Computed values

Q: What does DFT (PBE) give for a sheet of Hf2PtS5Se (+2% uniaxial strain in its plane, at right angles to a shortest lattice vector)?
A: The computed smallest direct gap is 1.140 eV.